Computed values

Compound & Space group & System & Method & Remark & Result \\
\hline
monoclinic zirconium dioxide & - & Ge replacing Zr, charge -1, spin 1/2, about C1 symmetry, nucleus: O with 1 Ge at 1.87 Å and 2 Zr at 2.11 to 2.12 Å, 1.87 Å from the atom with the most spin & PBEsol on HSE06 geometries & this charge is never the stable one & Fermi contact hyperfine coupling a_iso of ¹⁷O -18.2 MHz; anisotropic part b of the ¹⁷O hyperfine interaction (A∥ = a_iso + 2b) -9.57 MHz; ¹⁷O quadrupole coupling constant -3.00 MHz; Voronoi spin population of the atom 0.060 electrons \\
InGaZnO4 & P2/m & Au on Ga's site, Ga and Zn ordered in rows, charge +1, spin 1/2, about Cs symmetry, nucleus: O with 1 Au at 1.98 Å and 3 In at 2.22 to 2.39 Å, 3.1 Å from the atom with the most spin & HSE06 & - & Fermi contact hyperfine coupling a_iso of ¹⁷O -2.38 MHz; anisotropic part b of the ¹⁷O hyperfine interaction (A∥ = a_iso + 2b) -4.13 MHz; ¹⁷O quadrupole coupling constant -8.10 MHz; EFG asymmetry parameter η 0.04; Voronoi spin population of the atom 0.011 electrons; net p-electron spin within the atom's projector augmented-wave sphere 0.011 electrons \\
monoclinic HfO2 & P21/c & N on O's site next to Si on Hf's site, charge +2, spin 1/2, on the O site with 3 Hf at a mean 2.08 Å, about C1 symmetry, nucleus: O with 1 N at 1.36 Å and 2 Hf at 2.07 to 2.18 Å, 1.36 Å from the atom with the most spin & PBEsol on HSE06 geometries & - & Fermi contact hyperfine coupling a_iso of ¹⁷O -7.83 MHz; anisotropic part b of the ¹⁷O hyperfine interaction (A∥ = a_iso + 2b) -32.0 MHz; ¹⁷O quadrupole coupling constant -10.2 MHz; Voronoi spin population of the atom 0.188 electrons \\
α-aluminum oxide & - & O self-interstitial paired with an O self-interstitial, charge +2, spin 1, about C1 symmetry, nucleus: O with 4 Al at 1.84 to 2.03 Å, 5.64 Å from the atom with the most spin & DD-PBE0 on HSE06 geometries & - & Fermi contact hyperfine coupling a_iso of ¹⁷O -9.89 MHz; anisotropic part b of the ¹⁷O hyperfine interaction (A∥ = a_iso + 2b) -5.46 MHz; ¹⁷O quadrupole coupling constant 2.42 MHz; Voronoi spin population of the atom 0.058 electrons \\
rutile titania & P42/mnm, No. 136 & Ti vacancy, charge -3, spin 1/2, about C1 symmetry, nucleus: O with 3 Ti at 1.94 to 2.00 Å, 2.45 Å from the atom with the most spin & DD-PBE0 on HSE06 geometries & this charge is never the stable one & Fermi contact hyperfine coupling a_iso of ¹⁷O -21.0 MHz; anisotropic part b of the ¹⁷O hyperfine interaction (A∥ = a_iso + 2b) -22.1 MHz; ¹⁷O quadrupole coupling constant 1.60 MHz; Voronoi spin population of the atom 0.133 electrons \\
alpha-quartz SiO2 & P3221 & Al on Si's site next to B on Si's site, charge -1, spin 1/2, about C1 symmetry, nucleus: O with 1 Si at 1.57 Å and 1 Al at 1.70 Å, 2.84 Å from the atom with the most spin & PBEsol on HSE06 geometries & HSE06, which gave the structure, may spread the hole too far & Fermi contact hyperfine coupling a_iso of ¹⁷O -0.48 MHz; anisotropic part b of the ¹⁷O hyperfine interaction (A∥ = a_iso + 2b) -8.72 MHz; ¹⁷O quadrupole coupling constant -3.30 MHz; Voronoi spin population of the atom 0.054 electrons \\
beta-gallium(III) oxide & C2/m, No. 12 & O self-interstitial paired with an O self-interstitial, charge +1, spin 1/2, about C1 symmetry, nucleus: O with 1 O at 1.31 Å and 2 Ga at 2.03 to 2.08 Å, 1.31 Å from the atom with the most spin & HSE06 & this charge is never the stable one & Fermi contact hyperfine coupling a_iso of ¹⁷O -42.5 MHz; anisotropic part b of the ¹⁷O hyperfine interaction (A∥ = a_iso + 2b) -73.1 MHz; ¹⁷O quadrupole coupling constant -13.1 MHz; EFG asymmetry parameter η 0.60; Voronoi spin population of the atom 0.396 electrons; spin-up minus spin-down s occupation in the atom's PAW sphere 0.007 electrons \\
wurtzite zinc(II) oxide & - & Au replacing Zn, charge +2, spin 1/2, about Cs symmetry, nucleus: O with 1 Au at 2.03 Å and 3 Zn at 2.04 to 2.10 Å, 3.13 Å from the atom with the most spin & DD-PBE0 on HSE06 geometries & - & Fermi contact hyperfine coupling a_iso of ¹⁷O -2.27 MHz; anisotropic part b of the ¹⁷O hyperfine interaction (A∥ = a_iso + 2b) -3.47 MHz; ¹⁷O quadrupole coupling constant -7.43 MHz; Voronoi spin population of the atom 0.011 electrons \\